DFT results

| formula | space group | method | remark | result |
|---|---|---|---|---|
| Y2Sc3GaN6 | C2/m | PET-MAD-S 1.6 (machine-learned potential) | - | VRH shear modulus G 125.1 GPa; E_Hill 300.3 GPa; ν (Hill average) 0.200 |
| hexagonal Y6AlSb2 | P-62m | PET-OMAD-S (machine-learned potential) | - | VRH shear modulus G 28.65 GPa; E_Hill 73.38 GPa; single-crystal elastic constant C11 91.12 GPa; single-crystal elastic constant C12 41.16 GPa; single-crystal elastic constant C13 42.49 GPa; single-crystal elastic constant C33 70.47 GPa |
| monoclinic La3Sc3As2S | Cm | GGA-PBEsol | doubtful: the cells may differ in a second way, such as a distortion that only some of them made, so their differences needn't come from the stated change | VRH shear modulus G 31.83 GPa; E_Hill 81.44 GPa |
| tetragonal ordered Hf0.8Zr0.2Fe | P4/mmm | MACE-MPA-0 (machine-learned potential) | - | VRH shear modulus G 78.56 GPa; E_Hill 199.7 GPa; single-crystal elastic constant C11 272.9 GPa; single-crystal elastic constant C12 80.79 GPa; single-crystal elastic constant C13 81.30 GPa; single-crystal elastic constant C33 273.6 GPa |
| tetragonal BaInAlTe4 | P4/nbm | SevenNet-l3i5 (machine-learned potential) | - | VRH shear modulus G 9.21 GPa; E_Hill 24.26 GPa; single-crystal elastic constant C11 31.66 GPa; single-crystal elastic constant C12 16.59 GPa; single-crystal elastic constant C13 14.41 GPa; single-crystal elastic constant C33 46.44 GPa |
| YNi2Al2 | I4/mmm | PET-OMat-S (machine-learned potential) | - | VRH shear modulus G 32.21 GPa; E_Hill 87.72 GPa; single-crystal elastic constant C11 140.4 GPa; single-crystal elastic constant C12 79.59 GPa; single-crystal elastic constant C13 94.00 GPa; single-crystal elastic constant C33 134.6 GPa |
| tetragonal BaGaAlSe4 | P4/nbm | GGA-PBEsol | - | VRH shear modulus G 16.67 GPa; E_Hill 42.29 GPa; single-crystal elastic constant C11 49.89 GPa; single-crystal elastic constant C12 16.95 GPa; single-crystal elastic constant C13 16.59 GPa; single-crystal elastic constant C33 79.09 GPa |
| monoclinic Ca2LaInS4 | P2/m | GGA-PBEsol | - | VRH shear modulus G 25.21 GPa; E_Hill 65.19 GPa; highest phonon frequency at q = 0 for the cell used in the calculation 255.8 cm^-1; ν (Hill average) 0.293; longitudinal acoustic velocity (polycrystalline average) 4.691 km/s; transverse elastic wave velocity in the polycrystal 2.539 km/s |
| LaPtAlSi2 | I4mm | PET-OMAD-S (machine-learned potential) | - | VRH shear modulus G 39.89 GPa; E_Hill 106.4 GPa; single-crystal elastic constant C11 148.8 GPa; single-crystal elastic constant C12 84.60 GPa; single-crystal elastic constant C13 84.95 GPa; single-crystal elastic constant C33 156.5 GPa |
| orthorhombic CdHg2SeTe2 | Imm2 | GGA-PBEsol | - | VRH shear modulus G 14.10 GPa; E_Hill 38.28 GPa; ν (Hill average) 0.357; longitudinal acoustic velocity (polycrystalline average) 2.959 km/s; transverse elastic wave velocity in the polycrystal 1.395 km/s; Debye temperature from elastic constants 146.7 K |
| rhombohedral YMn3Al3GaO12 | R-3 | SevenNet-0 (machine-learned potential) | not the ground state | VRH shear modulus G 102.3 GPa; E_Hill 258.5 GPa; highest phonon frequency at q = 0 for the cell used in the calculation 623.1 cm^-1; alloy formation enthalpy from the Im-3 parent compounds YMn3Al4O12 and YMn3Ga4O12 1.577 meV/atom; ν (Hill average) 0.263; longitudinal acoustic velocity (polycrystalline average) 7.911 km/s |
| monoclinic CsTiTe2 | C2/c | SevenNet-0 (machine-learned potential) | - | VRH shear modulus G 3.08 GPa; E_Hill 8.52 GPa; ν (Hill average) 0.382; longitudinal acoustic velocity (polycrystalline average) 1.976 km/s; transverse elastic wave velocity in the polycrystal 0.863 km/s; Debye temperature from elastic constants 82.36 K |
| monoclinic ordered Cs0.5Rb0.5HBrCl | C2 | GGA-PBEsol | - | VRH shear modulus G 5.36 GPa; E_Hill 13.97 GPa; highest phonon frequency at q = 0 for the cell used in the calculation 1259 cm^-1; alloy formation enthalpy from the I422 parent compounds CsRbH2Cl4 and CsRbH2Br4 -2.401 meV/atom; ν (Hill average) 0.303; longitudinal acoustic velocity (polycrystalline average) 2.463 km/s |
| trigonal KGeVCl6 | P312 | GGA-PBEsol | - | VRH shear modulus G 7.46 GPa; E_Hill 19.61 GPa; single-crystal elastic constant C11 39.63 GPa; single-crystal elastic constant C12 22.26 GPa; single-crystal elastic constant C13 11.03 GPa; single-crystal elastic constant C33 15.76 GPa |
| hexagonal Pd6InSb | P-6m2 | MACE-MPA-0 (machine-learned potential) | - | VRH shear modulus G 35.26 GPa; E_Hill 97.38 GPa; single-crystal elastic constant C11 189.2 GPa; single-crystal elastic constant C12 111.4 GPa; single-crystal elastic constant C13 101.9 GPa; single-crystal elastic constant C33 216.2 GPa |
| tetragonal Ta2CrWN2 | P4mm | MACE-MPA-0 (machine-learned potential) | - | VRH shear modulus G 111.9 GPa; E_Hill 297.9 GPa; alloy formation enthalpy from the P4/nmm parent compounds TaCrN and TaWN -13.65 meV/atom; ν (Hill average) 0.331; longitudinal acoustic velocity (polycrystalline average) 5.481 km/s; transverse elastic wave velocity in the polycrystal 2.753 km/s |
| Ca2HfO4 | Pbam | r²SCAN | - | VRH shear modulus G 76.85 GPa; E_Hill 194.5 GPa; ν (Hill average) 0.266; longitudinal acoustic velocity (polycrystalline average) 6.423 km/s; transverse elastic wave velocity in the polycrystal 3.628 km/s; Debye temperature from elastic constants 509.5 K |
| AlTaNbW5 | Pm | MACE-MPA-0 (machine-learned potential) | - | VRH shear modulus G 93.45 GPa; E_Hill 252.1 GPa; highest phonon frequency at q = 0 for the cell used in the calculation 271.4 cm^-1; alloy formation enthalpy from the Pm parent compounds AlTa2W5 and AlNb2W5 1.697 meV/atom; ν (Hill average) 0.349; longitudinal acoustic velocity (polycrystalline average) 5.088 km/s |
| tetragonal Pd3AuZn4 | P4/mmm | PET-OMat-S (machine-learned potential) | - | VRH shear modulus G 35.39 GPa; E_Hill 97.26 GPa; single-crystal elastic constant C11 171.1 GPa; single-crystal elastic constant C12 98.21 GPa; single-crystal elastic constant C13 119.8 GPa; single-crystal elastic constant C33 141.3 GPa |
| MnNiZnCd5 | Amm2 | PET-OMat-S (machine-learned potential) | - | VRH shear modulus G 31.21 GPa; E_Hill 82.92 GPa; highest phonon frequency at q = 0 for the cell used in the calculation 200.2 cm^-1; ν (Hill average) 0.329; longitudinal acoustic velocity (polycrystalline average) 3.738 km/s; transverse elastic wave velocity in the polycrystal 1.889 km/s |
| MgSiPAs | Cc | SevenNet-l3i5 (machine-learned potential) | - | VRH shear modulus G 24.88 GPa; E_Hill 66.36 GPa; ν (Hill average) 0.334; longitudinal acoustic velocity (polycrystalline average) 5.860 km/s; transverse elastic wave velocity in the polycrystal 2.927 km/s; Debye temperature from elastic constants 345.6 K |
| monoclinic ordered CdTe0.375Se0.5S0.125 | Cm | SevenNet-l3i5 (machine-learned potential) | - | VRH shear modulus G 12.21 GPa; E_Hill 33.23 GPa; highest phonon frequency at q = 0 for the cell used in the calculation 224.5 cm^-1; alloy formation enthalpy from the Pmc21 parent compounds Cd2SeS and Cd2TeSe 8.474 meV/atom; ν (Hill average) 0.361; longitudinal acoustic velocity (polycrystalline average) 3.244 km/s |
| monoclinic FrCdI3 | C2/m | PET-MAD-S 1.6 (machine-learned potential) | - | VRH shear modulus G 4.46 GPa; E_Hill 11.21 GPa; ν (Hill average) 0.257; longitudinal acoustic velocity (polycrystalline average) 1.663 km/s; transverse elastic wave velocity in the polycrystal 0.951 km/s; Debye temperature from elastic constants 86.42 K |
| RbNaMg2P2 | P4mm | Hartree-Fock | - | VRH shear modulus G 16.38 GPa; E_Hill 39.77 GPa; single-crystal elastic constant C11 78.73 GPa; single-crystal elastic constant C12 3.20 GPa |
| rhombohedral NaTi2TaO6 | R-3 | SevenNet-0 (machine-learned potential) | - | VRH shear modulus G 44.44 GPa; E_Hill 114.5 GPa; single-crystal elastic constant C11 163.8 GPa; single-crystal elastic constant C12 60.90 GPa; single-crystal elastic constant C13 49.31 GPa; single-crystal elastic constant C33 163.4 GPa |
| tetragonal Sc5AuAl4 | P4/mmm | PET-OMAD-S (machine-learned potential) | - | VRH shear modulus G 40.93 GPa; E_Hill 104.8 GPa; single-crystal elastic constant C11 98.12 GPa; single-crystal elastic constant C12 73.51 GPa; single-crystal elastic constant C13 68.36 GPa; single-crystal elastic constant C33 99.02 GPa |
| HfCrFeAl | F-43m | GGA-PBEsol | - | VRH shear modulus G 98.33 GPa; E_Hill 246.3 GPa; single-crystal elastic constant C11 275.2 GPa; single-crystal elastic constant C12 110.9 GPa; single-crystal elastic constant C44 110.9 GPa; maximum local spin moment 2.534 Bohr magnetons |
| orthorhombic BaIn2Ga | Amm2 | PET-OMAD-S (machine-learned potential) | doubtful: the cell is unstable against strain in DFT | VRH shear modulus G 10.38 GPa; E_Hill 28.55 GPa; ν (Hill average) 0.375; longitudinal acoustic velocity (polycrystalline average) 2.802 km/s; transverse elastic wave velocity in the polycrystal 1.251 km/s; Debye temperature from elastic constants 139.5 K |
| monoclinic Au4Ag3Cd2 | C2/m | r²SCAN | - | VRH shear modulus G 30.21 GPa; E_Hill 83.46 GPa; ν (Hill average) 0.381; longitudinal acoustic velocity (polycrystalline average) 3.379 km/s; transverse elastic wave velocity in the polycrystal 1.481 km/s; Debye temperature from elastic constants 190.3 K |
| tetragonal BaIrRhB2 | I-4m2 | SevenNet-l3i5 (machine-learned potential) | - | VRH shear modulus G 32.60 GPa; E_Hill 87.37 GPa; single-crystal elastic constant C11 211.8 GPa; single-crystal elastic constant C12 89.79 GPa; single-crystal elastic constant C13 36.12 GPa; single-crystal elastic constant C33 122.2 GPa |
| Ni7Cu2 | P-31m | SevenNet-l3i5 (machine-learned potential) | - | VRH shear modulus G 70.46 GPa; E_Hill 188.5 GPa; single-crystal elastic constant C11 329.1 GPa; single-crystal elastic constant C12 155.9 GPa; single-crystal elastic constant C13 114.4 GPa; single-crystal elastic constant C33 319.1 GPa |
| cubic ScV3Ir12 | Im-3m | PET-OMat-S (machine-learned potential) | - | VRH shear modulus G 180.4 GPa; E_Hill 448.0 GPa; highest phonon frequency at q = 0 for the cell used in the calculation 267.2 cm^-1; alloy formation enthalpy from the Pm-3m parent compounds VIr3 and ScIr3 -13.20 meV/atom; ν (Hill average) 0.242; longitudinal acoustic velocity (polycrystalline average) 5.419 km/s |